According to DFT (r2SCAN), Bi₁₂FeTa₃O₂₈ (P1) has a compression modulus of 102 GPa.

According to DFT (r2SCAN), the (120) face of ZrPdAs (Pmmn) has a workfunction of 3.7 eV.

According to r²SCAN+U, Ba₇SnW₁₆O₄₈ (Cm) (remark: the magnetic order is undecided) has a maximum atomic magnetic moment μ_max of 0.45 Bohr magnetons, a spontaneous magnetization of 0.17 T and a lowest energy among non-FM spin configurations, referenced to FM of 0.0 meV per magnetic atom.

At the DFT (r2SCAN) level, AgZnAl (P3m1) shows a shear modulus μ of 25 GPa and a Young modulus of 68 GPa.

According to DFT (r2SCAN), Y4GeN3 (P63/mmc) has a compression modulus of 133 GPa.

According to RPBE, the (100) face of LaNi₃In₆ (Pmmn) (slab: large) has a hydrogen adsorption energy calculated with the RPBE functional of -0.50 eV.

According to r²SCAN+rVV10, HgCd₃S₄ (P4̄3m) has a compression modulus of 63 GPa.

At the DFT (r2SCAN) level, Mg₅Rh₁₄B₁₀ (Fmmm) shows a density of 7.61 g/cm³, an energy above the convex hull of competing phases of 35 meV per atom, an E_coh per atom of 5.56 eV atom⁻¹ and an electronic density of states at the Fermi level N(E_F) of 0.18 per eV per atom.

According to the study of doping limits (r²SCAN, against HSE06's band edges), BeGeAs2 (I-42d) has an n-type doping limit below the CBM of 0.14 eV and a p-type Fermi-level pinning energy above the valence-band maximum of -0.46 eV.

According to DFT (r2SCAN), Ca₂BiMnO₆ (Cmc2₁) has a shear modulus μ of 33 GPa and a Young modulus of 85 GPa.

According to DFT (r2SCAN), the (111) face of InSn₄Bi (C2/m) (remark: on (111), C next to In, O to In and Sn) has an energy barrier for CO₂ dissociation from the molecularly adsorbed state (r²SCAN) of 1.70 eV, a dissociative adsorption barrier of gas-phase CO₂ (r2SCAN) of 1.652 eV and a CO₂ dissociation TS energy (r2SCAN) of 1.65 eV.

According to r²SCAN+U, Fe₈O₉ (P1̄) has a ΔG(*OH) of 0.45 eV, an OER overpotential of 0.78 V, a reaction free energy of the OH* → O* step of 2.01 eV and a distance of the descriptor ΔG(*O) − ΔG(*OH) from 1.6 eV of 0.41 eV.